MgZn2O3 [Imm2, No. 44], at 5 GPa by DFT (r2SCAN) => longest O–X distance (X = first-shell neighbor) 1.961 Å, relative change in volume ΔV/V0 -3.215 %
caesium hexafluorotitanate [P-3m1, No. 164], +2.4% uniaxial strain along [1-100] by DFT (r2SCAN) => average lateral strain -0.792 %